Relaxed structures from a DFT study of the etch step (*NH)SiF2(CH3) + H2O(g) → *NH2 + SiF2(CH3)(OH)(g) (H2O breaking the last Si-N back bond) on α-cristobalite SiO2(101) with 4.9 single silanols per nm²

They can include metastable forms, forms that only their symmetry keeps from distorting, and reference structures, such as a clean host or a free molecule. Many lattices were held, and may come from another functional. Learned potentials proposed many of the starting structures, and made any amorphous part.

A slab (1 C, 2 F, 21 H, 1 N, 64 O and 33 Si atoms), relaxed in r2SCAN+rVV10 with the first 40 atoms held:
122
Lattice="12.8567 0 0 -2.0524 12.6918 0 0 0 25" pbc="T T F"
H 7.08 2.814 6
H 3.353 5.987 6
H -0.375 9.16 6
H 8.755 12.333 6
H 1.73 0.184 6.474
H 10.859 3.357 6.474
H 7.132 6.53 6.474
H 3.405 9.703 6.474
O 5.86 1.102 7.332
O 2.133 4.275 7.332
O 11.262 7.448 7.332
O 7.535 10.621 7.332
Si 6.589 2.542 7.355
Si 2.862 5.715 7.355
Si -0.866 8.888 7.355
Si 8.264 12.061 7.355
Si 2.254 0.295 7.843
O 9.267 0.518 7.774
Si 11.383 3.467 7.843
O 5.539 3.691 7.774
Si 7.656 6.64 7.843
O 1.812 6.864 7.774
Si 3.929 9.813 7.843
O 10.941 10.037 7.774
O 0 2.816 7.898
O 9.129 5.989 7.898
O 5.402 9.162 7.898
O 1.675 12.335 7.898
Si 5.232 0.017 8.345
O 2.383 1.84 8.29
Si 1.505 3.19 8.345
O 11.512 5.013 8.29
Si 10.634 6.363 8.345
O 7.785 8.186 8.29
Si 6.907 9.536 8.345
O 4.058 11.358 8.29
O 7.806 2.577 8.414
O 4.078 5.75 8.414
O 0.351 8.923 8.414
O 9.481 12.096 8.414
Si 1.645 8.065 8.848
Si 10.778 11.239 8.846
Si 9.11 1.722 8.85
O 10.409 2.68 8.862
Si 5.378 4.891 8.852
O 6.678 5.852 8.867
O 2.957 9.012 8.871
O -0.771 12.189 8.867
O 5.263 0.632 9.84
O 1.558 3.846 9.814
O 10.685 7.02 9.815
O 6.899 10.115 9.859
O 5.198 4.3 10.346
O 1.39 7.488 10.335
O 10.538 10.667 10.335
O 8.958 1.152 10.352
O 0.18 2.101 11.195
O 9.218 5.341 11.183
Si 4.657 0.371 11.314
Si 0.913 3.543 11.254
Si 10.025 6.742 11.253
O 1.865 11.622 11.302
Si 6.33 9.94 11.361
O 5.5 8.549 11.467
O -0.149 4.707 11.603
O 9.013 7.941 11.622
O 3.609 1.554 11.662
O 5.371 11.18 11.724
Si -1.727 10.836 11.831
Si 9.482 1.39 11.868
Si 5.7 4.488 11.873
O 3.393 6.96 11.948
Si 1.921 7.623 11.853
O -0.261 10.175 11.898
O 10.947 0.755 12.103
O 7.185 3.895 12.092
O 9.613 2.962 12.225
O -1.586 12.389 12.249
Si 12.505 1.085 12.349
Si 8.724 4.304 12.332
O 5.792 6.054 12.272
O 2.075 9.164 12.32
O 5.83 0.438 12.425
O 2.078 3.582 12.373
O 11.186 6.719 12.379
Si 4.887 7.384 12.389
O 7.546 9.942 12.429
Si 1.243 10.555 12.352
Si -0.37 5.832 12.746
O 8.432 0.667 12.846
Si 3.385 2.714 12.774
O 4.674 3.694 12.837
O 0.917 6.813 12.833
Si 8.863 9.068 12.774
O 10.136 10.057 12.838
Si 5.124 12.332 12.846
O -0.115 1.792 13.801
O 8.919 5.02 13.789
O 1.278 11.243 13.814
O 4.886 7.927 13.935
H 0.789 1.735 14.148
H 9.819 4.984 14.147
O 3.001 2.091 14.222
O -0.724 5.109 14.162
H 8.667 7.393 14.245
O 8.686 8.359 14.23
H -0.409 4.203 14.278
N 4.948 11.674 14.396
H 3.617 1.466 14.628
H 4.38 7.401 14.562
H 1.656 10.783 14.573
H 5.699 11.018 14.67
H 5.937 8.971 15.041
F 5.115 0.586 15.413
H 7.367 9.3 15.407
O 6.458 9.581 15.59
Si 3.992 12.012 15.739
F 2.924 10.831 15.986
H 7.604 0.46 17.22
C 4.905 12.274 17.3
H 5.538 11.405 17.497
H 4.229 12.415 18.147

A slab (1 C, 2 F, 21 H, 1 N, 64 O and 33 Si atoms), relaxed in r2SCAN+rVV10 with the first 40 atoms held:
122
Lattice="12.8567 0 0 -2.0524 12.6918 0 0 0 25" pbc="T T F"
H 7.08 2.814 6
H 3.353 5.987 6
H -0.375 9.16 6
H 8.755 12.333 6
H 1.73 0.184 6.474
H 10.859 3.357 6.474
H 7.132 6.53 6.474
H 3.405 9.703 6.474
O 5.86 1.102 7.332
O 2.133 4.275 7.332
O 11.262 7.448 7.332
O 7.535 10.621 7.332
Si 6.589 2.542 7.355
Si 2.862 5.715 7.355
Si -0.866 8.888 7.355
Si 8.264 12.061 7.355
Si 2.254 0.295 7.843
O 9.267 0.518 7.774
Si 11.383 3.467 7.843
O 5.539 3.691 7.774
Si 7.656 6.64 7.843
O 1.812 6.864 7.774
Si 3.929 9.813 7.843
O 10.941 10.037 7.774
O 0 2.816 7.898
O 9.129 5.989 7.898
O 5.402 9.162 7.898
O 1.675 12.335 7.898
Si 5.232 0.017 8.345
O 2.383 1.84 8.29
Si 1.505 3.19 8.345
O 11.512 5.013 8.29
Si 10.634 6.363 8.345
O 7.785 8.186 8.29
Si 6.907 9.536 8.345
O 4.058 11.358 8.29
O 7.806 2.577 8.414
O 4.078 5.75 8.414
O 0.351 8.923 8.414
O 9.481 12.096 8.414
Si 10.778 11.239 8.846
Si 9.106 1.72 8.854
O 10.41 2.674 8.865
Si 5.378 4.894 8.863
O 6.684 5.844 8.864
Si 1.645 8.067 8.855
O 2.956 9.013 8.867
O -0.772 12.19 8.867
O 5.274 0.637 9.831
O 1.544 3.825 9.827
O 10.673 7.003 9.821
O 6.955 10.133 9.843
O 10.539 10.668 10.336
O 8.914 1.158 10.357
O 5.186 4.363 10.381
O 1.383 7.533 10.357
O 0.103 2.121 11.21
O 9.222 5.303 11.204
O 1.799 11.623 11.243
Si 4.627 0.355 11.278
Si 0.881 3.542 11.265
Si 10.004 6.722 11.253
O 5.504 8.453 11.268
Si 6.295 9.864 11.289
O 3.588 1.548 11.604
O -0.151 4.734 11.611
O 8.977 7.918 11.598
O 5.288 11.091 11.596
Si 9.396 1.352 11.892
Si 5.643 4.537 11.93
Si 1.901 7.673 11.885
Si 11.066 10.85 11.853
O 3.373 7.036 11.977
O -0.32 10.211 11.994
O 10.874 0.744 12.116
O 7.131 3.948 12.146
O 9.498 2.913 12.304
O -1.659 12.407 12.269
O 5.794 0.378 12.398
Si 12.425 1.1 12.358
O 2.037 3.536 12.397
Si 8.683 4.305 12.371
O 5.718 6.08 12.408
O 11.159 6.733 12.384
Si 4.873 7.463 12.403
O 2.021 9.218 12.372
O 7.446 9.869 12.433
Si 1.2 10.609 12.361
O 8.358 0.553 12.841
Si 3.359 2.668 12.753
O 4.619 3.676 12.845
Si -0.387 5.86 12.752
O 0.885 6.852 12.843
Si 8.795 9.037 12.753
O 10.038 10.065 12.822
Si 5.068 12.199 12.757
O -0.215 1.805 13.815
O 8.919 5.046 13.811
O 4.839 8.245 13.806
O 1.288 11.415 13.776
H 4.835 10.325 14.066
H 3.237 0.959 14.179
H 0.681 1.75 14.177
O 3.052 1.91 14.164
H 9.823 4.989 14.159
O -0.758 5.136 14.164
H 8.726 7.321 14.183
O 8.643 8.287 14.197
N 4.855 11.339 14.211
H -0.411 4.248 14.311
H 1.72 11.033 14.549
H 5.472 8.196 14.576
H 5.938 1.496 15.254
H 7.313 8.563 15.421
H 7.612 1.328 15.799
O 6.442 8.447 15.844
Si 4.422 11.863 15.753
C 6.589 0.981 15.968
F 2.934 11.355 16.092
H 6.249 9.269 16.313
F 5.301 11.071 16.831
H 6.285 1.28 16.974

A slab (1 C, 2 F, 19 H, 1 N, 63 O and 33 Si atoms), relaxed in r2SCAN+rVV10 with the first 40 atoms held:
119
Lattice="12.8567 0 0 -2.0524 12.6918 0 0 0 25" pbc="T T F"
H 7.08 2.814 6
H 3.353 5.987 6
H -0.375 9.16 6
H 8.755 12.333 6
H 1.73 0.184 6.474
H 10.859 3.357 6.474
H 7.132 6.53 6.474
H 3.405 9.703 6.474
O 5.86 1.102 7.332
O 2.133 4.275 7.332
O 11.262 7.448 7.332
O 7.535 10.621 7.332
Si 6.589 2.542 7.355
Si 2.862 5.715 7.355
Si -0.866 8.888 7.355
Si 8.264 12.061 7.355
Si 2.254 0.295 7.843
O 9.267 0.518 7.774
Si 11.383 3.467 7.843
O 5.539 3.691 7.774
Si 7.656 6.64 7.843
O 1.812 6.864 7.774
Si 3.929 9.813 7.843
O 10.941 10.037 7.774
O 0 2.816 7.898
O 9.129 5.989 7.898
O 5.402 9.162 7.898
O 1.675 12.335 7.898
Si 5.232 0.017 8.345
O 2.383 1.84 8.29
Si 1.505 3.19 8.345
O 11.512 5.013 8.29
Si 10.634 6.363 8.345
O 7.785 8.186 8.29
Si 6.907 9.536 8.345
O 4.058 11.358 8.29
O 7.806 2.577 8.414
O 4.078 5.75 8.414
O 0.351 8.923 8.414
O 9.481 12.096 8.414
Si 9.106 1.72 8.851
O 10.408 2.676 8.865
Si 5.378 4.891 8.856
O 6.681 5.847 8.866
Si 1.651 8.069 8.86
O 2.957 9.019 8.866
Si 10.775 11.238 8.85
O -0.773 12.188 8.868
O 5.272 0.64 9.83
O 1.534 3.824 9.828
O 10.663 7.003 9.823
O 6.926 10.172 9.825
O 8.917 1.145 10.347
O 10.525 10.668 10.339
O 5.185 4.315 10.355
O 1.455 7.544 10.379
O 0.092 2.133 11.23
O 9.194 5.328 11.22
O 5.492 8.489 11.244
O 1.77 11.648 11.236
Si 4.609 0.374 11.272
Si 0.871 3.555 11.269
Si 9.984 6.743 11.258
Si 6.267 9.914 11.27
O 3.572 1.574 11.584
O -0.151 4.758 11.61
O 8.964 7.945 11.597
O 5.244 11.113 11.616
Si 9.394 1.358 11.88
Si 5.652 4.507 11.896
Si 1.915 7.719 11.927
Si 11.039 10.845 11.863
O -0.341 10.214 11.996
O 10.864 0.739 12.123
O 7.132 3.914 12.141
O 3.394 7.121 12.148
O 9.518 2.922 12.264
O 5.747 6.069 12.294
O -1.678 12.403 12.274
O 5.762 0.402 12.406
Si 12.413 1.101 12.369
O 2.03 3.561 12.399
Si 8.68 4.297 12.369
O 11.143 6.75 12.388
Si 4.947 7.468 12.389
O 2.006 9.268 12.4
O 7.432 9.939 12.391
Si 1.167 10.649 12.366
Si 3.349 2.684 12.745
Si -0.394 5.886 12.75
O 8.336 0.587 12.824
O 4.614 3.691 12.837
O 0.873 6.886 12.845
Si 8.741 9.063 12.752
O 10.021 10.05 12.838
Si 5.043 12.234 12.772
O -0.226 1.801 13.827
O 8.91 4.996 13.826
O 5.172 8.163 13.846
O 1.222 11.477 13.767
H 3.217 0.967 14.162
H 0.67 1.744 14.189
O 3.048 1.922 14.153
H 9.819 4.958 14.161
O -0.758 5.162 14.164
H 6.078 8.143 14.189
O 8.387 8.333 14.163
H 4.949 10.426 14.221
H -0.398 4.28 14.317
H 8.735 7.444 14.304
N 4.838 11.439 14.262
H 1.712 11.163 14.538
H 5.786 1.668 15.017
H 7.468 1.579 15.562
Si 4.328 12.093 15.738
C 6.452 1.229 15.766
F 2.818 11.605 16.026
H 6.149 1.609 16.745
F 5.14 11.442 16.934

A slab (17 H, 1 N, 63 O and 32 Si atoms), relaxed in r2SCAN+rVV10 with the first 40 atoms held:
113
Lattice="12.8567 0 0 -2.0524 12.6918 0 0 0 25" pbc="T T F"
H 7.08 2.814 6
H 3.353 5.987 6
H -0.375 9.16 6
H 8.755 12.333 6
H 1.73 0.184 6.474
H 10.859 3.357 6.474
H 7.132 6.53 6.474
H 3.405 9.703 6.474
O 5.86 1.102 7.332
O 2.133 4.275 7.332
O 11.262 7.448 7.332
O 7.535 10.621 7.332
Si 6.589 2.542 7.355
Si 2.862 5.715 7.355
Si -0.866 8.888 7.355
Si 8.264 12.061 7.355
Si 2.254 0.295 7.843
O 9.267 0.518 7.774
Si 11.383 3.467 7.843
O 5.539 3.691 7.774
Si 7.656 6.64 7.843
O 1.812 6.864 7.774
Si 3.929 9.813 7.843
O 10.941 10.037 7.774
O 0 2.816 7.898
O 9.129 5.989 7.898
O 5.402 9.162 7.898
O 1.675 12.335 7.898
Si 5.232 0.017 8.345
O 2.383 1.84 8.29
Si 1.505 3.19 8.345
O 11.512 5.013 8.29
Si 10.634 6.363 8.345
O 7.785 8.186 8.29
Si 6.907 9.536 8.345
O 4.058 11.358 8.29
O 7.806 2.577 8.414
O 4.078 5.75 8.414
O 0.351 8.923 8.414
O 9.481 12.096 8.414
Si 1.646 8.065 8.85
Si 9.105 1.719 8.855
O 10.409 2.674 8.865
Si 5.377 4.893 8.855
O 6.681 5.848 8.867
O 2.956 9.014 8.869
Si 10.784 11.24 8.854
O -0.772 12.197 8.865
O 5.266 0.672 9.813
O 1.544 3.833 9.822
O 10.661 7.004 9.823
O 6.911 10.144 9.844
O 1.396 7.491 10.338
O 8.911 1.154 10.358
O 5.178 4.33 10.36
O 10.615 10.675 10.358
O 0.07 2.154 11.202
O 9.188 5.341 11.224
O 1.823 11.637 11.213
Si 4.611 0.389 11.253
Si 0.862 3.568 11.253
Si 9.986 6.753 11.262
O 5.473 8.5 11.314
Si 6.285 9.906 11.312
O 3.546 1.561 11.585
O -0.159 4.77 11.586
O 8.979 7.964 11.604
O 5.262 11.111 11.662
Si 9.388 1.369 11.893
Si 5.64 4.501 11.903
Si 1.906 7.663 11.863
Si 11.094 10.89 11.893
O 3.373 7.007 12.005
O 10.861 0.757 12.133
O 7.124 3.915 12.134
O -0.282 10.299 12.144
O 9.507 2.935 12.276
O 2.059 9.218 12.274
O -1.662 12.457 12.279
O 5.781 0.458 12.364
Si 12.407 1.138 12.361
O 2.015 3.563 12.391
Si 8.667 4.311 12.369
O 5.727 6.054 12.352
O 11.147 6.749 12.388
Si 4.886 7.432 12.376
O 7.459 9.923 12.421
Si 1.277 10.63 12.373
Si 3.327 2.679 12.737
Si -0.395 5.88 12.745
O 4.601 3.674 12.832
O 0.877 6.877 12.837
Si 8.796 9.075 12.779
O 10.044 10.105 12.831
Si 5.027 12.263 12.778
O 8.343 0.589 12.851
O -0.227 1.866 13.809
O 8.87 5.021 13.825
O 5.005 8.158 13.831
O 1.558 11.341 13.813
O 2.992 1.936 14.149
H 2.499 11.321 14.087
H 3.27 1.013 14.227
H 0.674 1.809 14.16
H -0.453 4.211 14.235
H 9.777 5.019 14.165
O -0.736 5.131 14.151
H 8.61 7.392 14.226
O 8.638 8.356 14.219
N 4.635 11.485 14.251
H 4.986 10.538 14.357
H 5.055 7.599 14.61
H 4.766 11.993 15.116

A slab (17 H, 1 N, 63 O and 32 Si atoms), relaxed in r2SCAN+rVV10 with the first 40 atoms held:
113
Lattice="12.8567 0 0 -2.0524 12.6918 0 0 0 25" pbc="T T F"
H 7.08 2.814 6
H 3.353 5.987 6
H -0.375 9.16 6
H 8.755 12.333 6
H 1.73 0.184 6.474
H 10.859 3.357 6.474
H 7.132 6.53 6.474
H 3.405 9.703 6.474
O 5.86 1.102 7.332
O 2.133 4.275 7.332
O 11.262 7.448 7.332
O 7.535 10.621 7.332
Si 6.589 2.542 7.355
Si 2.862 5.715 7.355
Si -0.866 8.888 7.355
Si 8.264 12.061 7.355
Si 2.254 0.295 7.843
O 9.267 0.518 7.774
Si 11.383 3.467 7.843
O 5.539 3.691 7.774
Si 7.656 6.64 7.843
O 1.812 6.864 7.774
Si 3.929 9.813 7.843
O 10.941 10.037 7.774
O 0 2.816 7.898
O 9.129 5.989 7.898
O 5.402 9.162 7.898
O 1.675 12.335 7.898
Si 5.232 0.017 8.345
O 2.383 1.84 8.29
Si 1.505 3.19 8.345
O 11.512 5.013 8.29
Si 10.634 6.363 8.345
O 7.785 8.186 8.29
Si 6.907 9.536 8.345
O 4.058 11.358 8.29
O 7.806 2.577 8.414
O 4.078 5.75 8.414
O 0.351 8.923 8.414
O 9.481 12.096 8.414
Si 10.776 11.238 8.849
Si 9.108 1.721 8.852
O 10.409 2.677 8.864
Si 5.379 4.892 8.853
O 6.68 5.848 8.865
Si 1.651 8.067 8.855
O 2.955 9.02 8.867
O -0.772 12.187 8.868
O 5.264 0.627 9.838
O 1.538 3.832 9.823
O 10.673 7.014 9.818
O 6.908 10.175 9.826
O 10.527 10.665 10.339
O 8.935 1.156 10.355
O 5.188 4.311 10.35
O 1.452 7.512 10.363
O 0.119 2.127 11.225
O 9.187 5.348 11.196
Si 9.985 6.756 11.248
Si 4.623 0.389 11.297
Si 0.875 3.56 11.263
O 5.456 8.53 11.268
Si 6.248 9.947 11.279
O 1.743 11.683 11.287
O 3.608 1.611 11.607
O -0.164 4.751 11.6
O 8.968 7.961 11.581
O 5.242 11.159 11.626
Si 9.414 1.39 11.885
Si 5.665 4.529 11.884
Si 1.915 7.69 11.906
Si 11.037 10.84 11.863
O -0.35 10.19 12.007
O 10.881 0.768 12.143
O 7.142 3.925 12.132
O 3.392 7.088 12.137
O 5.775 6.097 12.249
O 9.545 2.96 12.251
O 2.008 9.246 12.349
O -1.672 12.396 12.273
O 5.77 0.395 12.429
Si 12.438 1.105 12.373
O 2.035 3.59 12.392
Si 8.686 4.321 12.354
O 11.139 6.75 12.383
Si 4.937 7.471 12.387
O 7.431 9.952 12.383
Si 1.164 10.624 12.362
Si 3.362 2.732 12.748
Si -0.402 5.878 12.74
Si 8.732 9.069 12.741
O 8.351 0.647 12.839
O 4.62 3.745 12.841
O 0.868 6.875 12.836
O 10.014 10.055 12.842
Si 5.077 12.27 12.812
O -0.17 1.803 13.828
O 8.912 5.039 13.804
O 1.288 11.378 13.806
O 5.129 8.117 13.868
H 0.746 1.779 14.144
H 9.818 4.994 14.145
O 8.386 8.323 14.148
O 3.013 2.004 14.165
O -0.759 5.152 14.156
H 8.671 7.404 14.238
H 6.044 8.192 14.177
H 3.413 1.137 14.309
H -0.419 4.259 14.289
N 4.978 11.529 14.323
H 4.748 10.547 14.393
H 1.311 10.833 14.597
H 5.568 11.83 15.081

A slab (17 H, 1 N, 63 O and 32 Si atoms), relaxed in r2SCAN+rVV10 with the first 40 atoms held:
113
Lattice="12.8567 0 0 -2.0524 12.6918 0 0 0 25" pbc="T T F"
H 7.08 2.814 6
H 3.353 5.987 6
H -0.375 9.16 6
H 8.755 12.333 6
H 1.73 0.184 6.474
H 10.859 3.357 6.474
H 7.132 6.53 6.474
H 3.405 9.703 6.474
O 5.86 1.102 7.332
O 2.133 4.275 7.332
O 11.262 7.448 7.332
O 7.535 10.621 7.332
Si 6.589 2.542 7.355
Si 2.862 5.715 7.355
Si -0.866 8.888 7.355
Si 8.264 12.061 7.355
Si 2.254 0.295 7.843
O 9.267 0.518 7.774
Si 11.383 3.467 7.843
O 5.539 3.691 7.774
Si 7.656 6.64 7.843
O 1.812 6.864 7.774
Si 3.929 9.813 7.843
O 10.941 10.037 7.774
O 0 2.816 7.898
O 9.129 5.989 7.898
O 5.402 9.162 7.898
O 1.675 12.335 7.898
Si 5.232 0.017 8.345
O 2.383 1.84 8.29
Si 1.505 3.19 8.345
O 11.512 5.013 8.29
Si 10.634 6.363 8.345
O 7.785 8.186 8.29
Si 6.907 9.536 8.345
O 4.058 11.358 8.29
O 7.806 2.577 8.414
O 4.078 5.75 8.414
O 0.351 8.923 8.414
O 9.481 12.096 8.414
Si 9.105 1.719 8.854
O 10.408 2.675 8.865
Si 5.378 4.892 8.853
O 6.68 5.848 8.866
Si 1.652 8.065 8.854
O 2.955 9.021 8.866
Si 10.782 11.239 8.855
O -0.774 12.196 8.866
O 5.255 0.674 9.813
O 1.526 3.832 9.824
O 10.654 7.003 9.825
O 6.902 10.181 9.825
O 8.91 1.146 10.354
O 5.184 4.314 10.351
O 1.456 7.492 10.353
O 10.603 10.668 10.358
Si 4.575 0.43 11.249
O 0.037 2.184 11.23
O 9.163 5.36 11.235
O 1.746 11.698 11.222
Si 0.837 3.594 11.258
Si 9.964 6.769 11.259
O 5.453 8.518 11.252
Si 6.232 9.939 11.271
O 3.541 1.632 11.566
O -0.172 4.813 11.58
O 8.958 7.99 11.58
O 5.203 11.136 11.623
Si 9.366 1.371 11.893
Si 5.638 4.526 11.893
Si 1.914 7.712 11.893
Si 11.06 10.892 11.899
O 10.836 0.764 12.159
O 7.111 3.926 12.16
O 3.382 7.099 12.157
O -0.321 10.307 12.179
O 9.49 2.94 12.258
O 5.752 6.093 12.266
O 2.036 9.279 12.259
O -1.698 12.462 12.267
O 5.74 0.478 12.367
Si 12.383 1.15 12.378
O 1.989 3.605 12.397
Si 8.658 4.318 12.379
O 11.117 6.781 12.396
Si 4.931 7.476 12.388
O 7.406 9.971 12.385
Si 1.235 10.675 12.383
Si 3.312 2.734 12.733
Si -0.411 5.923 12.739
Si 8.726 9.105 12.736
O 8.308 0.592 12.839
O 4.579 3.737 12.83
O 0.85 6.931 12.833
O 9.999 10.1 12.833
Si 4.986 12.274 12.761
O -0.232 1.85 13.833
O 8.9 5.006 13.838
O 1.523 11.375 13.827
O 5.165 8.152 13.853
O 2.972 1.978 14.137
O -0.758 5.18 14.148
O 8.372 8.372 14.148
H 2.464 11.351 14.097
H 3.291 1.071 14.239
H 0.68 1.809 14.16
H 9.814 4.974 14.159
H 6.081 8.148 14.168
N 4.604 11.476 14.224
H -0.402 4.293 14.282
H 8.747 7.497 14.302
H 4.887 10.503 14.298
H 4.778 11.949 15.101
